compound & symmetry & case & method & result \\
\hline
Mg$_3$Pd$_4$Sb & R$\bar{3}$m & As atom occupying a Sb lattice site, sublattice concentration 1/4 & DFT (r2SCAN) & lattice parameter a 4.507 Å; lattice constant c 22.09 Å; mean dopant–neighbour distance over the 8 closest atoms 2.706 Å; relative change in volume per atom -1.129 % \\
AcHO2 & P21 & Sc substituting for Ac, 1 in 8 & hybrid DFT (HSE06) & lattice parameter a 4.388 Å; unit cell dimension b 4.107 Å; lattice constant c 6.603 Å; mean dopant–neighbour distance over the 10 closest atoms 2.672 Å; relative change in volume per atom -3.098 % \\
IrRhNi2Al4 & P4/mmm & Co substituting for Ni, 1 in 8 & DFT-PBEsol & lattice parameter a 2.936 Å; lattice constant c 11.60 Å; mean dopant–neighbour distance over the 8 closest atoms 2.484 Å; relative change in volume per atom -0.234 % \\
ScPtGaAl & Cmc2$_1$ & Ge atom occupying an Al lattice site, sublattice concentration 1/8 & DFT (r2SCAN) & lattice parameter a 4.191 Å; unit cell dimension b 9.763 Å; lattice constant c 6.646 Å; mean dopant–neighbour distance over the 12 closest atoms 2.917 Å; relative change in volume per atom -0.220 % \\